DFT results

Crystal	Symmetry	Case	Functional	Calculated energy gap [eV]
Mg2LaBiO6	R3, no. 146	R3 order with 100% unlike pairs	HSE06 hybrid DFT	3.2